Computed values

* Co2Ni3As2, slab model of the (010) surface, about 11 Å thick (on the ordered crystal's own axes), with Fe for the outermost Co: HSE06 calculated band gap 0.0 eV
* MoPt5 (P-62m, #189): HSE06 calculated band gap 0.0 eV